With r²SCAN+rVV10, we obtain for the (001) surface of Ir2TlP2 in I4/mmm a surface energy of 0.39 J/m2.